DFT results

At the r²SCAN level, an extra B atom in amorphous WN (in one cell, at the highest saddle of the easiest endless path, with nearby atoms N 1.43, W 2.11, W 2.43, W 2.55, W 2.59, W 2.69 Å away) (remark: a learned potential made the glass) shows an imaginary vibrational frequency of B in the fixed host (lowest of three modes) of 238 cm⁻¹, a vibrational frequency of B in the fixed host (middle of three modes) of 434 cm⁻¹ and a vibrational frequency of B in the fixed host (highest of three modes) of 873 cm⁻¹.